Computed values

tetragonal AgCuS₄Tl₂ [I4̄2m, tetragonal] | r²SCAN | elastic stiffness coefficient c44 25.70 GPa | Hill-averaged Poisson ratio 0.366 | v_L (polycrystal) 3.659 km/s | polycrystalline transverse sound velocity 1.682 km/s | θ_D from the mean sound velocity 195.8 K
rhombohedral F₆KOs [R3̄m, rhombohedral] | GGA-PBEsol | elastic stiffness coefficient c44 6.18 GPa | largest single-site spin moment (m_max) 1.586 Bohr magnetons | Hill-averaged Poisson ratio 0.348
tetragonal InMg₂Sc [P4/mmm, tetragonal] | PET-OMAD-S (machine-learned potential) | elastic stiffness coefficient c44 45.40 GPa | Hill-averaged Poisson ratio 0.311
tetragonal Mo₂PtW [P4₂/mmc, tetragonal] | EAM (force field) | elastic stiffness coefficient c44 96.75 GPa | Hill-averaged Poisson ratio 0.321 | v_L (polycrystal) 5.455 km/s | polycrystalline transverse sound velocity 2.802 km/s | θ_D from the mean sound velocity 368.9 K
trigonal BrKO₆Pd [P312, trigonal] | SevenNet-0+D3(BJ) (machine-learned potential) | elastic stiffness coefficient c44 17.02 GPa | Hill-averaged Poisson ratio 0.298 | v_L (polycrystal) 4.530 km/s | polycrystalline transverse sound velocity 2.429 km/s | θ_D from the mean sound velocity 326.2 K
tetragonal Ge₄NbV₄Zr₃ [I4mm, tetragonal] | PET-MAD-S 1.6 (machine-learned potential) | elastic stiffness coefficient c44 80.47 GPa | Hill-averaged Poisson ratio 0.330 | v_L (polycrystal) 5.481 km/s | polycrystalline transverse sound velocity 2.759 km/s | θ_D from the mean sound velocity 361.9 K
Zr4CdSiC2 [P-6m2] | SevenNet-0 (machine-learned potential) | elastic stiffness coefficient c44 48.33 GPa | Hill-averaged Poisson ratio 0.342 | v_L (polycrystal) 5.513 km/s | polycrystalline transverse sound velocity 2.700 km/s | θ_D from the mean sound velocity 348.2 K
GePbS4 [I-4] | PET-MAD-S 1.6 (machine-learned potential) | elastic stiffness coefficient c44 16.49 GPa | Hill-averaged Poisson ratio 0.270 | v_L (polycrystal) 2.723 km/s | polycrystalline transverse sound velocity 1.529 km/s | θ_D from the mean sound velocity 167.4 K
Rh3CuAl4 [P4/mmm] | SevenNet-0 (machine-learned potential) | elastic stiffness coefficient c44 44.81 GPa | Hill-averaged Poisson ratio 0.406 | v_L (polycrystal) 5.354 km/s | polycrystalline transverse sound velocity 2.126 km/s | θ_D from the mean sound velocity 301.4 K
tetragonal In₃SbSe₂ [I4/mmm, tetragonal] | MACE-MPA-0 (machine-learned potential) | elastic stiffness coefficient c44 15.70 GPa | Hill-averaged Poisson ratio 0.284 | v_L (polycrystal) 3.241 km/s | polycrystalline transverse sound velocity 1.779 km/s | θ_D from the mean sound velocity 197.2 K
rhombohedral ordered In₀.₂Ga₀.₆Al₀.₂N [R3m, rhombohedral] | SevenNet-l3i5 (machine-learned potential) | elastic stiffness coefficient c44 64.72 GPa | Hill-averaged Poisson ratio 0.288 | Vickers hardness (empirical model) 11.97 GPa | v_L (polycrystal) 6.855 km/s | polycrystalline transverse sound velocity 3.740 km/s | θ_D from the mean sound velocity 537.5 K
tetragonal K₂NaO₈Ta [I4̄2m, tetragonal] | MACE-MPA-0+D3(BJ) (machine-learned potential) (remark: doubtful: it relaxed to a cell whose proportions differ from the given one's by over 8%) | elastic stiffness coefficient c44 5.78 GPa | Hill-averaged Poisson ratio 0.393 | v_L (polycrystal) 3.641 km/s | polycrystalline transverse sound velocity 1.526 km/s | θ_D from the mean sound velocity 207.8 K